{"formula": "Sr2CaO3", "sg": "P-3m1", "case": "(21-32) surface, ending in Sr2CaO3 over Sr2CaO3, from the bulk band edges", "xc": "r2SCAN", "electron affinity (EA) [eV]": 0.21}
{"formula": "Ba3TiS5 (101)", "sg": "I4/mcm", "case": "a half-occupied layer of S termination above Ba, from the bulk band edges", "xc": "r2SCAN+rVV10", "electron affinity (EA) [eV]": 3.58}
{"formula": "Tm6UO12", "sg": "R-3", "case": "Zr-on-Tm substitution", "xc": "r2SCAN with HSE06 band edges", "remark": "further charges may be stable; Its formation energy is below zero at every Fermi level, so either the crystal takes up this defect in bulk, or a competing phase that would limit it isn't listed", "full width at half maximum of the emission band at 300 K for hole capture at charge 0 [eV]": 0.56}
{"formula": "ordered Mg0.8Cd0.2S (1110)", "sg": "I-4m2", "case": "Mg4CdS5 termination above Mg4CdS5, from the bulk band edges", "xc": "r2SCAN", "E_vac − E_VBM [eV]": 6.59}
{"formula": "ordered Zr0.75Ti0.25O2", "sg": "I-42m", "case": "native O interstitial", "xc": "r2SCAN with HSE06 band edges", "remark": "further charges may be stable", "E_ZPL (hole capture, initial charge -1) [eV]": 2.61, "relaxation energy for hole capture in charge state -1 [eV]": 2.01, "mean phonon energy ħω for hole capture at q = -1 [meV]": 31, "lower-bound Huang-Rhys factor for capture of a hole by the defect with charge -1": 64.1, "classical barrier for nonradiative hole capture in charge state -1 [eV]": 0.04}
{"formula": "AgBiS2 (silver bismuth sulfide)", "sg": "R-3m", "case": "(01-12) surface plane, a half-occupied layer of S termination above AgBi", "xc": "r2SCAN", "mean in-plane tensile surface stress [N/m]": 0.0}
{"formula": "Sc2AsSe", "sg": "P6_3/mmc", "case": "Se_i migration, path: the easiest", "xc": "r2SCAN on a learned potential's paths", "migration energy [eV]": 0.56}
{"formula": "calcite-type manganese carbonate (10-14)", "case": "O termination above MnCO, from the bulk band edges", "xc": "HSE06", "electron affinity (EA) [eV]": 1.68}
{"formula": "tetragonal double perovskite barium yttrium tantalate", "case": "Y vacancy, Δμ at the growth limit of lowest defect ΔHf", "xc": "r2SCAN with HSE06 band edges", "remark": "further charges may be stable", "defect formation energy with EF halfway between the VBM and CBM [eV]": 0.38}
{"formula": "half-Heusler LiAlSi (110)", "case": "LiAlSi termination above LiAlSi", "xc": "r2SCAN", "unoccupied surface-state position below the conduction band edge [eV]": 0.20, "mean in-plane tensile surface stress [N/m]": 0.4}
{"formula": "Ba2Ni3O8 (110)", "sg": "C2/m", "case": "O termination above O and Ba, from the bulk band edges", "xc": "r2SCAN+U", "electron affinity (EA) [eV]": 3.17}
{"formula": "Ca3Ga3SbSi2O14 (11-20)", "sg": "P321", "case": "2 Ca termination above 2 O and, on the other side, Ga termination above 2 O", "xc": "r2SCAN", "surface energy averaged over both terminations [J/m2]": 1.52, "average isotropic surface stress (positive = tensile) [N/m]": -0.6}